{"formula": "RbAgHgSe2", "sg": "C2/m", "xc": "r²SCAN", "cell parameter a [angstrom]": 14.06, "lattice parameter b [angstrom]": 4.424, "cell length c [angstrom]": 10.06}